DFT results

* gas-phase dissociation Cu(acac)(py)⁺ → Cu(py)⁺ + acac, acac: acetylacetonato, py: pyridine: ωB97M-V//ωB97X-D3(BJ) (remark: not checked against measurements; the double hybrid and the other functionals disagree) dissociation energy at 0 K 3.13 eV
* reaction SiHCl3* → SiHCl2* + Cl* on Si-terminated PtSi(011) (axes b < a < c) precovered with 6.3 Cl per nm², A = 1.58 nm²: rev-vdW-DF2 (remark: the barrier may be too high, as the path starts above the reactants' lowest state; the surface itself rearranges) Si-Cl distance in the transition state (breaking bond) 2.31 Å, magnitude of the transition state's imaginary frequency (rigid slab) 78 cm-1, net Bader charge on the adsorbate in the transition state -0.14 e, zero-point correction to the forward barrier -0.03 eV
* amorphous phase of In-Ga-Zn-O with 5:1:3 cation stoichiometry, O atom (bonded to 3 In and 1 Zn; 3.73 Å from the defect) at interstitial H (charge -1; as a hydroxyl; nearest metals In at 2.3 Å, Zn at 2.5 Å, In at 2.5 Å, In at 2.7 Å and Zn at 3.0 Å): DFT-r2SCAN (remark: such values missed their lab check; a learned potential made the glass; metals trap two of the electrons, and in HSE06 such forms are almost never as stable as charge +1; includes a lasting rearrangement of the glass) quadrupole coupling C_Q of ¹⁷O 4.78 MHz, field-gradient asymmetry η 0.64
* bare Ir(111) surface, band of the rock of CH3 bonded to C (mixed with the bend of CH bonded to two C and Ru; 2 modes per cell) at the reacting site after the step Ru(EtCp)2 → C14H17Ru* + H* (Ru(EtCp)2 dissociates at a C-H bond of an ethyl's CH3), simulation cell of 1.0 nm²: rev-vdW-DF2 (remark: not checked against measurements; the product may have lower forms) infrared intensity (per cell, field normal to the surface) 0.3 km/mol
* tetragonal ZrO₂ (P42/nmc) with cation sites 3.12% occupied by Sr and O sites 1.56% vacant for compensation and 3.12% vacant uncompensated, cell and ions relaxed to zero stress, single Zr₃₁SrO₆₁ SQS cell: HSE06 on r²SCAN+rVV10 geometries (remark: not checked against measurements) highest filled level relative to the polar Pca21 phase's (aligned at the anions) 0.53 eV, lowest empty level relative to the polar Pca21 phase's (aligned at the anions) 0.41 eV
* the reaction HCOOH* → HCOO* + H* on Mo(321) precovered with 2.7 CH2CHCH2 per nm², 1.11 nm² cell: RPBE//rev-vdW-DF2 (remark: not checked against measurements) reaction energy (each species adsorbed separately) -1.40 eV
* 3C-SiC in F-43m, no. 216, pair made of a H interstitial defect and a B-for-C substitution, 3C polytype, charge +1, spin 1/2, about C2v symmetry, nucleus: C with 4 Si at 1.88 to 1.89 Å, 6.16 Å from the atom with the most spin, mean of 2 alike: DD-PBE0 on HSE06 geometries (remark: probably depends on the cell's size) isotropic ¹³C hyperfine coupling a 2.20 MHz, axial ¹³C hyperfine coupling b (A∥ = a + 2b) 2.50 MHz, net spin on the atom (in its Voronoi cell) 0.022 electrons
* fluorinated (-111)-oriented slab of monoclinic HfO₂ with 18.3 × 10¹⁴ fluorine atoms per cm², reaction Hf(NMe2)3* + F* → Hf vacancy + HfF(NMe2)3(g) at a top Hf atom (originally bonded to 6 F; already out on the surface, 6.3 Å from its lattice site), after surface restructuring, in a cell of 1.31 nm²: r²SCAN+rVV10 (remark: not checked against measurements; the last uptake includes an O atom's return to its site; the surface has many rebuilt forms, and lower ones may exist; the surface is metastable, as it has a lower form) desorption energy of the etch product 2.84 eV
* addition W((CH₃)₃CN)2(N(CH₃)₂)2(g) + CH₃OH(g) → W((CH₃)₃CNH)((CH₃)₃CN)(N(CH₃)₂)2(CH₃O)(g): transition-state theory with Eckart tunneling on ωB97M-V//ωB97X-D3(BJ) (remark: not checked against measurements; may be far slower at low pressure) log10 of the reaction probability per collision (100 °C, high-pressure limit) -10.7, log10 of the reaction probability per collision (200 °C, high-pressure limit) -9.9, log10 of the reaction probability per collision (300 °C, high-pressure limit) -9.3, log10 of the reaction probability per collision (400 °C, high-pressure limit) -8.8
* α-cristobalite SiO₂(101) surface with 4.9 single silanol groups per nm², band of the rock of CH3 bonded to C (mixed with the Hf-N stretch of N bonded to two C and Hf; symmetric N-C stretch of CH2 bonded to C and N; the 5th highest in wavenumber of 7 such; one mode per cell) at the reacting site after the step O-H* + Hf(NEt2)4 → O-Hf(NEt2)3* + HNEt2, simulation cell of 1.6 nm²: r²SCAN+rVV10 (remark: the product may have lower forms) share of the named motion in the band 29 %
* tetragonal NbAl₃ in I4/mmm, no. 139, D0₂₂ structure, uniaxial strain (not stress) normal to (100), lateral lattice constrained: DFT-r2SCAN strain energy (at 1.2% tensile strain) 1.9 meV/atom, strain energy (at 3% tensile strain) 11.3 meV/atom, strain energy (at 6% tensile strain) 43.2 meV/atom, strain energy (at 9% tensile strain) 92.6 meV/atom, strain energy (at 12% tensile strain) 156.7 meV/atom, strain energy (at 15% tensile strain) 232.6 meV/atom
* anatase TiO₂ in I4₁/amd, no. 141, N-for-O substitution, net spin moment: 1 μB for charge +6, 0 μB for charge +5, metastable defect configuration for charge +5: DFT-HSE06 (remark: it has rearranged away from the named sites; one charge is never the lowest (negative U); an unsure charge correction; such values missed their lab check) relaxation energy (charge +6, from the geometry of charge +5) 1.67 eV, Huang Rhys factor (charge +6, from the geometry of charge +5) 49, effective phonon energy (charge +6, along the +6/+5 configuration coordinate) 30 meV, relaxation energy (charge +5, from the geometry of charge +6) 1.84 eV, Huang Rhys factor (charge +5, from the geometry of charge +6) 45, effective phonon energy (charge +5, along the +6/+5 configuration coordinate) 37 meV
* rearranged form of amorphous Al2O3 with F, then modified (O replaced by 2 F: 1.8 per nm²), recoil ejection of AlF from the surface, collective outward surface-normal kick of AlF, 1 Al-O and 3 Al-F substrate bonds, Al 1.46 Å below the highest atom, 1.11 nm² cell, 0 K: HSE06 on r²SCAN geometries (remark: not checked against measurements; a learned potential made the glass) frozen-atom removal energy (to take neutral AlF far away with every atom frozen) 12.75 eV
* wurtzite AlN, pair made of a N-site vacancy and a Zn-for-Al substitution, charge -2, atom: Zn with 3 N at 2.07 to 2.20 Å and 1 Al at 2.62 Å, part of the defect: HSE06 ΔSCF on r²SCAN geometries (remark: such values missed their lab check, which had only other elements) core-level Zn 2p binding-energy shift (relative to Zn on Al's site at charge -1) -0.52 eV
* pristine Ni(111), ordered monolayer of the amine C12H27N (R-NH2 → RNH2*, R = dodecyl), areal density 3.85 nm⁻², 1-molecule supercell: optB88-vdW on rev-vdW-DF2 geometries (remark: not checked against measurements) reaction energy per molecule (from the uncoated surface and the gas, negative if favourable) -2.19 eV
* CH₃NC(CH₃)NC + O → CH₂NC(CH₃)NC + OH reaction with all species adsorbed on Co(0001): r²SCAN+rVV10//rev-vdW-DF2 (remark: the same calculation in rev-vdW-DF2 missed its lab check) activation barrier from the separately adsorbed reactants 1.15 eV
* amorphous SiO₂/amorphous InGaZnO₄ heterostructure, O atom (bonded to 1 H at 1.00 Å, 1 Ga at 1.86 Å and 2 Zn at 2.13 to 2.28 Å; bonded to the added H; 6.8 Å into the amorphous InGaZnO4 from the interface) at W on Ga's site with added H (charge +4; 6.8 Å into the amorphous InGaZnO4 from the interface) in a stack: DFT-HSE06 (remark: one small model of the interface; includes a wider rearrangement of the stack; an unsure alignment) intrinsic-atomic-orbital (IAO) charge of O (ground state) -0.90 e
* reaction tmm* → CH2C(CH)CH2* + H* on Al/Ru-terminated RuAl(110), tmm: trimethylenemethane: RPBE//rev-vdW-DF2 (remark: not checked against measurements) reaction energy (each species adsorbed separately) 0.11 eV
* chd adsorbed on Rh(111) precovered with 1.3 hfac per nm², 1.57 nm² cell, chd: 1,3-cyclohexadiene, hfac: hexafluoroacetylacetonate: rev-vdW-DF2 shortest bond from adsorbate C to surface Rh 2.13 Å, shortest bond from adsorbate H to surface Rh 2.00 Å, longest C-C bond length within the adsorbate 1.52 Å
* amorphous HfO₂/amorphous Al₂O₃ heterostructure, Al atom (bonded to 5 O at 1.77 to 1.94 Å; 2.3 Å from the defect's centre; 2.1 Å into the amorphous Al2O3 from the interface) at interstitial H (charge +1; 1.9 Å into the amorphous Al2O3 from the interface) in a stack: PBEsol ΔSCF on HSE06 geometries (remark: atoms' shifts narrowly missed their lab check; one small model of the interface; the frozen core made Al's shifts 12% off in test molecules) core-level Al 2p binding-energy shift (relative to the mean line inside the amorphous Al2O3 without the defect) 0.81 eV, initial-state part of the Al 2p shift (relative to the mean line inside the amorphous Al2O3 without the defect) 0.94 eV, final-state (screening) part of the Al 2p shift (relative to the mean line inside the amorphous Al2O3 without the defect) -0.13 eV
* hydroxylated monoclinic HfO2(-111), with 2.3 terminal OH and 2.3 bridging OH per nm², band of the bend of OH bonded to two Hf (mixed with the skeletal bend at Mo bonded to five F and two O; symmetric Mo-F stretch of F bonded to Hf and Mo; the lower in wavenumber of 2 such; one mode per cell) at the reacting site before the step O-MoF5* + H2O → O-MoF4(OH)* + HF (earlier: MoF6 binds at O-H and loses F as HF), 1.3 nm² cell: DFT-PBEsol (remark: such values missed their lab check in r2SCAN+rVV10; other bonds also changed, which the equation doesn't show; less sure, as it couples to atoms that were held) harmonic wavenumber 347 cm-1
* hexagonal La2O3 in P-3m1, Al on La's site next to Zr on La's site, charge -1, C1 symmetry, local vibrational mode: the 2nd highest of 4 found about its light atoms: DFT-r2SCAN (remark: its lab check passed, but had no case like this) harmonic wavenumber 686 cm-1
* bare Cu(111) surface, band of the C-O stretch of CO bonded to Mo (the higher in wavenumber of 2 such; one mode per cell) at the reacting site after the step Mo(CO)6 → Mo(CO)5* + CO*, simulation cell of 0.9 nm²: r²SCAN+rVV10 (remark: not checked against measurements; the product may have lower forms) infrared intensity (per cell, field normal to the surface) 670 km/mol
* non-crystalline In-Zn oxide of metal composition In:Zn = 2:1, O atom (bonded to 4 In; 3.95 Å from the defect) at an O vacancy holding one H (charge -1; as H on metal; the missing O was bonded to 2 In and 2 Zn; nearest metals Zn at 2.1 Å, Zn at 2.2 Å, In at 2.5 Å, In at 2.5 Å and In at 3.2 Å): LAK on r²SCAN geometries (remark: such values missed their lab check; a learned potential made the glass; the structure isn't a minimum in HSE06; it may ionize in a larger cell; metals trap two of the electrons, and in HSE06 such forms are almost never as stable as charge +1; includes a lasting rearrangement of the glass) quadrupole coupling C_Q of ¹⁷O 3.44 MHz